amorphous SiOCN with 11 at.% H (Si40O40N18C10H14 model), one NH3 molecule | r2SCAN+rVV10 (remark: not checked against measurements; the glass is a bond-switching model) | E_sol (most stable site, vs. free gas, < 0 if bound, median of 5 cells) -0.74 eV | median of the minimum-energy-site solution energies of 5 cells (ZPVE included, free gas as reference, negative means bound) -0.65 eV
a free-standing (011) film of 8 cation layers cut from polar orthorhombic (Pca21) ZrO2, polar axis c, at +3% biaxial strain, with 1 × (OH⁻ added on the positive face and H⁺ added on the negative face) per 40 Å² cell | r2SCAN+rVV10 (remark: not checked against measurements) | mean cation Bader charge QB in cation layer 7 from the positively polarised surface 2.69 e | mean cation Bader charge QB in cation layer 8 from the positively polarised surface 2.62 e
nonpolar orthorhombic Pbcn polymorph of HfO2 at an Dy cation fraction of 6.25% and a compensating O-vacancy site fraction of 1.56%, cell and ions relaxed to zero stress, single Hf30Dy2O63 SQS cell | r2SCAN+rVV10 | volume/cation 36.37 Å3
hydroxylated α-Al2O3 (0001) facet with bridge-bonded OH at a surface concentration of 15.3/nm², Mo atom (in Cl3HMoO; bonded to O and 3 Cl, and to O of the surface) of the adsorbed product of the step O-MoCl4* + H2O → O-MoCl3(OH)* + HCl (earlier: MoCl5 binds at O-H and loses Cl as HCl), adsorbed at an areal density of 0.73/nm² | r2SCAN ΔSCF on r2SCAN+rVV10 geometries (remark: its lab check passed, but had no case like this; its calibration, in a metal, may not carry over; the product may have lower forms; less sure, as electrons probably drifted into a level that the hole pulls down; about the mean of a spin-split line; functionals disagree widely; less sure for a transition metal in a compound) | Mo 3d5/2 BE (vs. E_vac of the adsorbate-free surface, one-point calibration to experiment) 236.01 eV
thermal ALD of Cu on Cu(111) from Cu(dmap)2, then HCHO, doses: 10 Pa for 2 s then 100 Pa for 10 s, with 5 s purges, dmap: 1-dimethylamino-2-propoxide | a mean-field microkinetic model on r2SCAN+rVV10//rev-vdW-DF2 (worse than guessing on published processes) (remark: this model missed its lab check; the precursor already loosens a ligand as it lands; the model has no sink for the precursor's carbon, so any that stays limits growth; unlimited, CVD-like growth from an endless supply of gas) | net Cu GPC at 100 °C 54 atoms/nm² | net Cu GPC at 200 °C 5500 atoms/nm²
dissociative ionization of gas-phase VOCl3 by electron impact to give VOCl2⁺ + Cl + 2e⁻ | B2GP-PLYP-D3(BJ)//ωB97X-D3(BJ) (remark: not checked against measurements) | thermochemical threshold Eth(0 K) 13.04 eV
reaction cyclo[CCCHCHCH]* → CCHCHCHC* on Ru/Si-terminated CsCl-type RuSi(110) | rev-vdW-DF2 | d(C–C) at the saddle point for the bond being cleaved 1.87 angstrom | magnitude of the imaginary vibrational wavenumber at the saddle point, slab kept rigid 239 cm⁻¹ | net Bader charge of the adsorbate at the transition state -1.35 e | ZPVE correction to the forward barrier height -0.07 eV
HfO2:Ce (Pca2₁, Ce on 6.25% of cation sites), film orientation (001), +2% biaxial strain, Hf30Ce2O64 simulation cell, one quasi-random structure | r2SCAN+rVV10 (remark: not checked against measurements) | tr(ε^S)/3 (static, relative) 24.5 | static dielectric constant normal to the film at fixed strain 24.8 | ε∞ (mean) 4.88 | κ along the long axis a (static, fixed strain) 21.1 | static dielectric constant along b at fixed strain 27.7 | polar-axis (c) static dielectric constant, strain-clamped 24.8